First-principles data

formula & system & theory & remark & d(O–Si) [Å] & O–Hf(ads) bond length [Å] \\
\hline
hydroxylated α-cristobalite SiO₂(101) (single silanols, 4.9 OH/nm²) & surface O atom (bonded to Si, and to Hf of the adsorbate; 0.4 Å below the adsorbate-free surface's top heavy atom) beside the adsorbed product of the step O-Hf(NEt2)3* → O-Hf(NEt2)(NEtCHMe)* + HNEt2 (earlier: Hf(NEt2)4 binds at O-H and loses NEt2 as HNEt2), surface coverage 0.61 nm⁻² & r2SCAN+rVV10 & the product may have lower forms & 1.59 & 2.00 \\